formula, space group, system, functional, remark, result
hexagonal Mn3Ir(0001) surface, No. 194, 6.1 Å film, PBE, doubtful, ⟨dNN⟩ 2.425 Å; film thickness t from the outermost nuclear positions 3.966 Å; minimum atomic pair distance r_min 2.392 Å
orthorhombic B4NP3, No. 25, "neutral P vacancy (VP) (site 2 of 2), 32-atom cell", PBE, -, maximum site-projected spin moment 0.090 μ_B